{"formula": "ZnFe2O4", "sg": "I-42d", "xc": "r2SCAN+U", "theoretical band gap [eV]": 3.21, "experiment": "ZnFe2O4 (Fd-3m): optical gap = 1.91 eV"}
{"formula": "Rb6AlSb3", "sg": "P21/m", "xc": "hybrid DFT (HSE06)", "theoretical band gap [eV]": 0.93}